Computed values

r²SCAN run on ScPt3Al2 (space group P63/mmc) finished: lattice constant a = 4.272 Å, lattice constant c = 12.11 Å